compound, case, functional, "r_min(Hf–O), charge state q = +2 [Å]", "distance of the Hf atom from the lattice site, charge +2 [Å]", "r_min(Hf–O), charge state q = -1 [Å]", "distance of the Hf atom from the lattice site, charge -1 [Å]"
orthorhombic O3PbZr, "Hf(Pb), Wyckoff site 4g, coordinated by 4 O atoms, average bond length 2.50 Å", DD-RSH-CAM, 2.06, 0.49, 2.00, 0.40